Formula, Case, Functional, Remark, "Overall reaction energy, normalised to the number of atoms removed [eV]"
fluorine-terminated m-HfO2(-111) with a F surface density of 18.3 nm⁻², "reaction Hf* + 4 F* + 2 C2H6(g) → Hf vacancy + HfF2(C2H5)2(g) + 2 HF(g) at a top Hf atom (originally bonded to 6 F; already out on the surface, 6.3 Å from its lattice site), rebuilt surface geometry, in-plane cell area 1.31 nm²", RPBE//r2SCAN+rVV10, "r2SCAN+rVV10 missed its lab check on which materials etch; the surface has many rebuilt forms, and lower ones may exist; the surface is metastable, as it has a lower form", 5.73
α-AlF3(01-12) with one added AlF3 unit, "reaction Al* + 3 F* + 2 N2H4(g) → AlF3(N2H4)2(g) at the added Al atom (originally bonded to 5 F), 1.92 nm² cell", r2SCAN+rVV10, not checked against measurements, 0.48